First-principles data

WC run on WMoS4, sheet finished: theoretical electronic band gap = 1.8 eV
Stillinger-Weber (force field) run on Zn2SSe (P3m1), (0001) plane strained biaxially by +0.75% finished: V/N = 22 Å^3/atom